First-principles data

| Compound | System | Functional | Remark | Segregation energy relative to the equivalent site in bulk CuAl₂ (negative if bound), most stable site [eV] |
|---|---|---|---|---|
| θ-CuAl₂ (211) twin boundary with Cl replacing Cu | segregant areal density 1.36 nm^-2 | RPBE | not checked against measurements; may include another fault beside the boundary | -0.67 |